crystal, method, remark, result
"fcc Cu(110)/tetragonal ZrO2(100) stack, coincidence cell 3", r2SCAN+rVV10, this method failed a lab check: work of separation, work of separation 1.89 J m-2
Ag(111) on top of ε-TaN-structured TaN(11−20), r2SCAN+rVV10, -, work of separation 1.26 J m-2; W_ad (capped at 2γ_metal) 1.26 J m-2; Young contact angle θ_Y 89.2 °; separation between the metal and substrate slabs 2.23 Å
orthorhombic FeSe2(010)/hexagonal MoTe2(0001) stack, r2SCAN+rVV10, -, work of separation 0.312 J m-2; minimum distance across the interface d_min 3.48 Å; interface dipole Δ 0.230 eV
"L12 CuAu3(100)/AlB2-type YSi2(10-10) stack, coincidence cell 2", r2SCAN+rVV10, -, work of separation 3.09 J m-2; minimum distance across the interface d_min 2.29 Å; CPD 0.342 eV
fcc Ag(111)/pyrochlore Gd2Sn2O7(110) stack, r2SCAN+rVV10, this method failed a lab check: work of separation, work of separation 0.712 J m-2
tetragonal SnO2(100)/trirutile MgSb2O6(100) stack, r2SCAN+rVV10, -, work of separation 3.22 J m-2; minimum distance across the interface d_min 2.00 Å; interface dipole Δ -0.00360 eV
cubic V3Sn(110)/monoclinic CuAl(11-2) stack, r2SCAN+rVV10, -, work of separation 4.41 J m-2; minimum distance across the interface d_min 2.53 Å; CPD -0.498 eV
P-4m2 AlInAs2(001) [zincblende (100)] on I-42m Cu2CdGeSe4(001), r2SCAN+rVV10, -, work of separation 1.21 J m-2; minimum distance across the interface d_min 2.34 Å; interface dipole Δ 0.309 eV